Computed values

amorphous In-Ga-Zn oxide (In:Ga:Zn = 5:1:6), O atom (bonded to 1 In and 3 Zn; 3.26 Å from the defect) at interstitial H (charge -1; as H on metal; nearest metals Zn at 1.6 Å, In at 2.6 Å, Zn at 2.7 Å, Ga at 3.1 Å and Zn at 3.1 Å)
functional: LAK on r2SCAN geometries
remark: such values missed their lab check; a learned potential made the glass; usually not the lowest form at this charge; includes a lasting rearrangement of the glass
¹⁷O QCC (C_Q): 2.63 MHz

aqueous Sn-O scission with HF2⁻ as the etching species (Sn(OH)3-OSn(OH)3 cluster for SnO2), with 6 extra explicit water molecules and 1 M etchant, route where the new group first attaches to the metal
functional: PBE0-D3(BJ)/SMD//B3LYP-D4
remark: this method missed its lab check; no saddle was found, so a constrained structure stands in for it; includes the metal's uptake of water; the metal may hold too few waters; forms with a further bridge, which can be much lower, were left out
ΔG(TS4) vs. separated reactants (Sn–O cleavage, 25 °C): -86.5 kJ/mol

diffusion of the Ni self-interstitial along the coincidence interface of NiAl(110) with O-terminated α-quartz SiO2(0001), periodic interface cell with 15:8 surface cells, 30° between the lattices, SiO2 strain 2.9% × 0.8%
functional: RPBE
remark: the same calculation in r2SCAN missed its lab check; an idealized interface; metastable, as the host can rebuild around the defect
defect segregation energy, E_seg, from the NiAl bulk to the boundary (negative for attraction): -3.44 eV

aqueous Ge-Si scission with NH2O⁻ as the etching species (Ge(SiH3)2(OH)-SiH3 cluster for SiGe), with 3 extra explicit water molecules and 1 M etchant, via an associative route
functional: r2SCAN-D4/SMD//B3LYP-D4
remark: this method missed its lab check; the change with temperature is unreliable; ωB97M-V's barriers for Ge and SiGe are far above those from measured etch rates
log10 of the per-bond transition state theory rate in s⁻¹ at 80 °C in 1 M etchant: -2.2

substitutional point defect Ru_N in an unsupported h-BN monolayer
functional: rev-vdW-DF2
remark: the conduction band edge is a weakly bound state; such values missed their lab check
donor ionization energy (0/+): 4.42 eV
(−/0) thermodynamic transition level below the conduction band edge: 1.62 eV

TiO2 termination of the clean tetragonal SrTiO3(001) surface, etch step CH2F2(g) → CH2F (on 1 O and 1 Ti) + F (on 1 Ti) (CH2F2 breaking its C-F bond), 1.21 nm² slab cell
functional: rev-vdW-DF2//r2SCAN+rVV10
remark: not checked against measurements
adsorption energy before reaction (negative if bound): -0.51 eV
energy of reaction, separated reactants to product: -2.04 eV

yttrium in place of an tungsten atom in amorphous W2C, unweighted average over sites
functional: PBEsol on r2SCAN geometries
remark: not checked against measurements; a learned potential made the glass; some hops end in hardly any well; sites were chosen for an easy hop of the host's atom
jump barrier into an adjacent tungsten vacancy: 0.28 eV
vacancy-mechanism activation energy referenced to W self-diffusion, ΔEm − Eb with Eb positive for attraction: -1.34 eV

amorphous SiO2 with 4.1 F per nm², etch step (*O)2SiF2 + F(g) → (*O)SiF3 + *O• (F• breaking the Si-O back bond, from the Si side; once the site has reacted with 1 HF), at a site where one Si atom starts bonded to F at 1.56, F at 1.57, O at 1.60, O at 1.60 Å, 1.45 nm² cell
functional: HSE06-D3(BJ)//r2SCAN+rVV10
remark: not checked against measurements; one patch of a glass that a learned potential made; one site of one small amorphous model; the surface is metastable, as it has a lower form
adsorption energy before reaction (negative if bound): -0.10 eV
energy of reaction, separated reactants to product: -0.83 eV